Calculated properties

CsCl-type LuHg | DFT-r2SCAN | superconducting critical temperature T_c at μ* = 0.10 0.46 K | superconducting critical temperature T_c at μ* = 0.16 0.00 K
α′-Ag3In | DFT-r2SCAN | superconducting critical temperature T_c at μ* = 0.10 0.18 K | superconducting critical temperature T_c at μ* = 0.16 0.00 K
Li3Hg in Fm-3m | DFT-r2SCAN | superconducting critical temperature T_c at μ* = 0.10 3.5 K | superconducting critical temperature T_c at μ* = 0.16 2.0 K
tetragonal LuB2C2 in P4/mbm, #127 | DFT-r2SCAN | superconducting critical temperature T_c at μ* = 0.10 6.6 K | superconducting critical temperature T_c at μ* = 0.16 2.6 K
hexagonal Ni2HfSb in P63/mmc, #194 | DFT-r2SCAN | superconducting critical temperature T_c at μ* = 0.10 1.5 K | superconducting critical temperature T_c at μ* = 0.16 0.40 K
tetragonal Hf3Te2 in I4/mmm, #139 | DFT-r2SCAN | superconducting critical temperature T_c at μ* = 0.10 0.24 K | superconducting critical temperature T_c at μ* = 0.16 0.00 K
SrCuSn2 in Cmcm | DFT-r2SCAN | superconducting critical temperature T_c at μ* = 0.10 0.76 K | superconducting critical temperature T_c at μ* = 0.16 0.18 K
Ti2AlC MAX phase in P63/mmc | DFT-r2SCAN | superconducting critical temperature T_c at μ* = 0.10 0.00 K | superconducting critical temperature T_c at μ* = 0.16 0.00 K